First-principles data

When the reaction Ru(cymene)(chd·H)* + H2 → RuH(cymene)(chd·H)* + H* (with that H on an atom that held the fragment) on methylated amorphous SiO2 (a model of SiOCH), with 2.8 Si-CH3 and 1.4 OH per nm², carrying the product of O-H* + Ru(cymene)(chd) → O-Ru(cymene)(chd·H)* (1.45 nm² cell, gas at 10 Pa) is calculated with transition-state theory on optB88-vdW//r2SCAN+rVV10 (remark: not checked against measurements; a by-product's leaving isn't counted; a lower path may exist; a product has no bond to the surface, and might desorb; one patch of a glass that a learned potential made; other bonds change too; the product can fall back, so it assumes a further step that takes 1 s; the slab may have a lower form; with estimated vibrations), the log10 of the net turnover frequency in s⁻¹ at 150 °C, neglecting competing reactions is -8.7, the log10 of the net turnover frequency in s⁻¹ at 250 °C, neglecting competing reactions is -6.6, the log10 of the net turnover frequency in s⁻¹ at 350 °C, neglecting competing reactions is -6.9 and the log10 of the net turnover frequency in s⁻¹ at 450 °C, neglecting competing reactions is -7.4.
When the reaction [C2H5O]* + MoCl5 → Cl* + [C2H5O]MoCl4* at a full inhibitor layer of ethanol (bound by EtOH → C2H5O* + ½ H2; 6.7 per nm²), less one molecule per cell, on W (110), bare (1.48 nm² supercell, gas pressure 10 Pa) is calculated with transition-state theory on optB88-vdW//r2SCAN+rVV10 (remark: not checked against measurements; each molecule is taken to wait as the bound ion; from a constrained structure, not a true saddle; the adsorbed precursor is ionized, so this holds only at about one per cell; the reference layer relaxed to a lower form; the separated products may be too high; the top may be a constrained point on the way into the layer; with estimated vibrations), the log10 of the net turnover frequency in s⁻¹ at 250 °C, neglecting competing reactions is 1.7, the log10 of the net turnover frequency in s⁻¹ at 400 °C, neglecting competing reactions is 3.7 and the log10 of the net turnover frequency in s⁻¹ at 550 °C, neglecting competing reactions is 2.4.
We ran transition-state theory on HSE06-D3(BJ)//r2SCAN+rVV10 on the reaction O-[C4H13NSi]* + HfCl4 → O-HfCl3* + [C4H13NSi]Cl at a full inhibitor layer of bis(dimethylamino)dimethylsilane (bound by SiMe2(NMe2)2 + 2 H* → SiC4H13N* + C2H7N; 2.0 per nm²), less one molecule per cell, on amorphous WO₃ with 4.1 × 10¹⁴ OH/cm² (model of W native oxide) (1.46 nm² supercell, gas pressure 10 Pa) (remark: not checked against measurements; an upper limit; assumes that the by-product leaves freely; one patch of a glass that a learned potential made; the final products' energy is unknown; the product isn't quite the equation's; with estimated vibrations) and found that its log10 of the net turnover frequency in s⁻¹ at 150 °C, neglecting competing reactions is -25.3, its log10 of the net turnover frequency in s⁻¹ at 250 °C, neglecting competing reactions is -17.9 and its log10 of the net turnover frequency in s⁻¹ at 350 °C, neglecting competing reactions is -12.9.
When the reaction O-[C3H9Si]* + Hf(MeCp)2Me2 → O-Hf(MeCp)2Me* + [C3H9Si]Me (Hf(MeCp)2Me2 = dimethylbis(methylcyclopentadienyl)hafnium) at a full inhibitor layer of (dimethylamino)trimethylsilane (bound by SiMe3(NMe2) + H* → SiC3H9* + C2H7N; 2.5 per nm²), less one molecule per cell, on a-HfO₂ (6.7 OH/nm²) (1.19 nm² supercell, gas pressure 10 Pa) is calculated with transition-state theory on optB88-vdW//r2SCAN+rVV10 (remark: not checked against measurements; a higher saddle may lie on the way; an unconfirmed saddle; one patch of a glass that a learned potential made; with estimated vibrations), the log10 of the net turnover frequency in s⁻¹ at 150 °C, neglecting competing reactions is -30.1, the log10 of the net turnover frequency in s⁻¹ at 250 °C, neglecting competing reactions is -24.6 and the log10 of the net turnover frequency in s⁻¹ at 350 °C, neglecting competing reactions is -21.1.